Simulation summary

With HSE06 (partly with r²SCAN force constants) + T-matrix and Boltzmann transport, we obtain for a substitutional Ba impurity at the C site (Ba_C) in 3C-SiC (space group #216) (charge state +4, free-carrier scattering neglected) (remark: the same calculation in r2SCAN missed its lab check on dopants that give free carriers; the defect's scattering is probably a little low; rough, as it's largely extrapolated to long waves; from a small supercell, whose images affect the defect strongly) a k_L (300 K, defect conc. 1e21 cm⁻³) of 37.0 W/(m K).
With PBEsol (partly with r²SCAN force constants) + T-matrix and Boltzmann transport, we obtain for a substitutional Cr impurity at the B site (Cr_B) in B1 N1 (space group #216) (q = +1, S = 2/2, without phonon–carrier scattering, n_def = 1×10²⁰ cm⁻³) (remark: the same calculation in r2SCAN missed its lab check on dopants that give free carriers; the defect's scattering is probably a little low; leaves out scattering by the defect's spin or reorientation; from a small supercell, whose images affect the defect strongly) a lattice thermal conductivity at 300 K with defect scattering from force-constant changes only of 441 W/(m K).
With HSE06 (partly with r²SCAN force constants) + T-matrix and Boltzmann transport, we obtain for a substitutional S impurity at the As site (S_As) in zinc-blende InAs (charge state +1, free-carrier scattering neglected, defect concentration 1 × 10²⁰ cm⁻³) (remark: the same calculation in r2SCAN missed its lab check on dopants that give free carriers) a κ_lat at 300 K with the defects modeled as pure mass disorder of 25.5 W/(m K).
With r²SCAN + T-matrix and Boltzmann transport, we obtain for a substitutional Be impurity at the Al site (Be_Al) in corundum (Al₂O₃) (defect charge +3, Be in a relaxed off-site position, scattering by free carriers excluded, 1e20 defects per cm³, mean over crystal directions) (remark: this method missed its lab check on dopants that give free carriers; the defect's scattering is probably a little low) a lattice thermal conductivity at 300 K with defect scattering from force-constant changes only of 28.5 W/(m K).
Calculations on a substitutional O impurity at the As site (O_As) in zinc-blende GaAs (neutral charge state, spin S = 1/2, off-site relaxation of oxygen, concentration 1x10^20 cm^-3) with r²SCAN + T-matrix and Boltzmann transport (remark: this method missed its lab check; leaves out scattering by the defect's spin or reorientation) yield a lattice thermal conductivity κ_L at 300 K for a boundary mean free path of 20 nm of 5.27 W/(m K), a lattice thermal conductivity κ_L at 300 K for a boundary mean free path of 100 nm of 9.41 W/(m K) and a lattice thermal conductivity κ_L at 300 K for a boundary mean free path of 1000 nm of 14.6 W/(m K).
Calculations on a substitutional Li impurity at the Sn site (Li_Sn) in cassiterite (SnO₂) (-3 charge state, 1 × 10²⁰ defects per cm³, excluding scattering by free carriers, isotropic average) with HSE06 (partly with r²SCAN force constants) + T-matrix and Boltzmann transport (remark: the same calculation in r2SCAN missed its lab check on dopants that give free carriers; the defect's scattering is probably a little low) yield a lattice thermal conductivity κ_L at 300 K for a boundary mean free path of 20 nm of 9.28 W/(m K), a lattice thermal conductivity κ_L at 300 K for a boundary mean free path of 100 nm of 15.5 W/(m K) and a lattice thermal conductivity κ_L at 300 K for a boundary mean free path of 1000 nm of 23.3 W/(m K).
Calculations on a Fe interstitial defect (Feᵢ) in Ga1 In1 O4 Zn1 (space group #160) (ordered approximant, 1e20 defects/cc, each with charge +3 and 5 unpaired e⁻, excl. free-carrier scattering, directional avg.) with r²SCAN + T-matrix and Boltzmann transport (remark: this method missed its lab check on dopants that give free carriers; the defect's scattering is probably a little low; leaves out scattering by the defect's spin or reorientation; the real, disordered material conducts heat much less well) yield a lattice thermal conductivity κ_L at 300 K with the defect modeled as a massless force-constant perturbation of 16.8 W/(m K).
Calculations on Sb on Ga's site in β-Ga2O3 (space group C2/m) (octahedral Ga site, charge +2, no free-carrier scattering, 1e20 defects/cm³, axes b < c < a) with PBEsol (partly with r²SCAN force constants) + T-matrix and Boltzmann transport (remark: the same calculation in r2SCAN missed its lab check on dopants that give free carriers; the defect's scattering is probably a little low) yield a κ_ph (∥ a, 300 K) of 11.8 W/(m K), a κ_ph (∥ b, T = 300 K) of 19.3 W/(m K) and a lattice thermal conductivity κ_L along c* at 300 K of 15.5 W/(m K).
With PBEsol (partly with r²SCAN force constants) + T-matrix and Boltzmann transport, we obtain for a substitutional Se impurity at the N site (Se_N) in alpha-GaN (+1 charge state, 1 × 10²⁰ defects per cm³, excluding scattering by free carriers, isotropic average) (remark: the same calculation in r2SCAN missed its lab check on dopants that give free carriers) a κ_lat at 300 K with the defects modeled as pure mass disorder of 156 W/(m K).
With r²SCAN + T-matrix and Boltzmann transport, we obtain for substitutional Ag (Ag_C) in cubic diamond (C) (neutral defect with 3 unpaired electrons) (remark: this method missed its lab check; leaves out scattering by the defect's spin or reorientation) a lattice contribution to the thermal conductivity at 300 K with 1 × 10¹⁷ defects per cm³ of 2310 W/(m K), a κ_L at 300 K with 1 × 10¹⁸ defects/cm³ of 2170 W/(m K), a phonon contribution to the thermal conductivity at 300 K with 1 × 10¹⁹ defects per cm³ of 1520 W/(m K) and a lattice thermal conductivity at 300 K for a defect concentration of 1 × 10²⁰ cm⁻³ of 507 W/(m K).
With r²SCAN + T-matrix and Boltzmann transport, we obtain for a substitutional P impurity at the Si site (P_Si) in β-Si₃N₄ (space group #176) (charge state -1, off-site P (interstitial–vacancy-like), free-carrier scattering neglected, defect concentration 1×10²⁰ cm⁻³, directionally averaged) (remark: this method missed its lab check on dopants that give free carriers; the defect's scattering is probably a little low; this method makes the pure crystal's conductivity far too high) a lattice thermal conductivity at 300 K with defect scattering from force-constant changes only of 115 W/(m K).
Calculations on a Si interstitial defect (Siᵢ) in wurtzite AlN (space group #186) (charge state +4, free-carrier scattering neglected, directionally averaged) with HSE06 (partly with r²SCAN force constants) + T-matrix and Boltzmann transport (remark: the same calculation in r2SCAN missed its lab check on dopants that give free carriers; the defect's scattering is probably a little low; rough, as an atom is too loosely held to be harmonic) yield a lattice contribution to the thermal conductivity at 300 K with 1 × 10¹⁷ defects per cm³ of 338 W/(m K), a κ_L at 300 K with 1 × 10¹⁸ defects/cm³ of 325 W/(m K), a phonon contribution to the thermal conductivity at 300 K with 1 × 10¹⁹ defects per cm³ of 253 W/(m K), a lattice thermal conductivity at 300 K for a defect concentration of 1 × 10²⁰ cm⁻³ of 104 W/(m K) and a k_L (300 K, defect conc. 1e21 cm⁻³) of 28.2 W/(m K).
With HSE06 (partly with r²SCAN force constants) + T-matrix and Boltzmann transport, we obtain for a substitutional Al impurity at the Hf site (Al_Hf) in monoclinic HfO₂ (space group #14) (-1 charge state, 1 × 10²⁰ defects per cm³, excluding scattering by free carriers, isotropic average) (remark: the same calculation in r2SCAN missed its lab check on dopants that give free carriers; the defect's scattering is probably a little low; the host's anharmonic force constants fit less well than usual) a lattice thermal conductivity at 300 K with defect scattering from force-constant changes only of 10.3 W/(m K).
Calculations on a substitutional Cr impurity at the Mg site (Cr_Mg) in B1 MgO (q = +1, S = 3/2, without phonon–carrier scattering, n_def = 1×10²⁰ cm⁻³) with PBEsol (partly with r²SCAN force constants) + T-matrix and Boltzmann transport (remark: the same calculation in r2SCAN missed its lab check on dopants that give free carriers; the defect's scattering is probably a little low; leaves out scattering by the defect's spin or reorientation) yield a lattice thermal conductivity at 300 K with defect scattering from force-constant changes only of 50.4 W/(m K).
With HSE06 (partly with r²SCAN force constants) + T-matrix and Boltzmann transport, we obtain for a substitutional Zr impurity at the In site (Zr_In) in cubic InP (space group #216) (charge state +1, free-carrier scattering neglected, defect concentration 1 × 10²⁰ cm⁻³) (remark: the same calculation in r2SCAN missed its lab check on dopants that give free carriers) a κ_lat at 300 K with the defects modeled as pure mass disorder of 62.5 W/(m K).
With HSE06 (partly with r²SCAN force constants) + T-matrix and Boltzmann transport, we obtain for a F interstitial defect (Fᵢ) in zinc-blende GaP (space group #216) (charge state -1, free-carrier scattering neglected) (remark: the same calculation in r2SCAN missed its lab check on dopants that give free carriers; the defect's scattering is probably a little low) a lattice contribution to the thermal conductivity at 300 K with 1 × 10¹⁷ defects per cm³ of 113 W/(m K), a κ_L at 300 K with 1 × 10¹⁸ defects/cm³ of 109 W/(m K), a phonon contribution to the thermal conductivity at 300 K with 1 × 10¹⁹ defects per cm³ of 88.8 W/(m K), a lattice thermal conductivity at 300 K for a defect concentration of 1 × 10²⁰ cm⁻³ of 50.4 W/(m K) and a k_L (300 K, defect conc. 1e21 cm⁻³) of 22.4 W/(m K).
With PBEsol (partly with r²SCAN force constants) + T-matrix and Boltzmann transport, we obtain for an O interstitial defect (Oᵢ) in zinc-blende AlAs (space group #216) (charge state -2, free-carrier scattering neglected, defect concentration 1 × 10²⁰ cm⁻³) (remark: the same calculation in r2SCAN missed its lab check on dopants that give free carriers; the defect's scattering is probably a little low) a lattice thermal conductivity κ_L at 300 K with the defect modeled as a massless force-constant perturbation of 29.5 W/(m K).
Calculations on a substitutional Ge impurity at the Be site (Ge_Be) in wurtzite BeO (space group #186) (+2 charge state, 1 × 10²⁰ defects per cm³, excluding scattering by free carriers, isotropic average) with PBEsol (partly with r²SCAN force constants) + T-matrix and Boltzmann transport (remark: the same calculation in r2SCAN missed its lab check on dopants that give free carriers; the defect's scattering is probably a little low) yield a lattice thermal conductivity at 300 K with defect scattering from force-constant changes only of 236 W/(m K).
Calculations on the P vacancy in zinc-blende BP (charge state +1, free-carrier scattering neglected, defect concentration 1 × 10²⁰ cm⁻³) with HSE06 (partly with r²SCAN force constants) + T-matrix and Boltzmann transport (remark: the same calculation in r2SCAN missed its lab check on dopants that give free carriers; from a small supercell, whose images affect the defect strongly; a lower structure may have been missed; this charge state may not be the stable one) yield a lattice thermal conductivity κ_L at 300 K for a boundary mean free path of 20 nm of 24.0 W/(m K), a lattice thermal conductivity κ_L at 300 K for a boundary mean free path of 100 nm of 47.0 W/(m K) and a lattice thermal conductivity κ_L at 300 K for a boundary mean free path of 1000 nm of 78.8 W/(m K).
With HSE06 (partly with r²SCAN force constants) + T-matrix and Boltzmann transport, we obtain for interstitial F in cubic BAs (space group F-43m) (charge -1, no free-carrier scattering, 1e20 defects/cm³) (remark: the same calculation in r2SCAN missed its lab check on dopants that give free carriers) a lattice thermal conductivity κ_L at 300 K for a boundary mean free path of 20 nm of 22.4 W/(m K), a lattice thermal conductivity κ_L at 300 K for a boundary mean free path of 100 nm of 75.1 W/(m K) and a lattice thermal conductivity κ_L at 300 K for a boundary mean free path of 1000 nm of 194 W/(m K).
Calculations on substitutional Se (Se_Ge) in α-Ge (defect conc. 1E20/cm³, charge 0) with r²SCAN + T-matrix and Boltzmann transport (remark: this method missed its lab check; rough, as its electronic state depends on the k-points; sensitive to a small gap between the defect's levels) yield a lattice thermal conductivity κ_L at 300 K for a boundary mean free path of 20 nm of 6.82 W/(m K), a lattice thermal conductivity κ_L at 300 K for a boundary mean free path of 100 nm of 12.6 W/(m K) and a lattice thermal conductivity κ_L at 300 K for a boundary mean free path of 1000 nm of 20.2 W/(m K).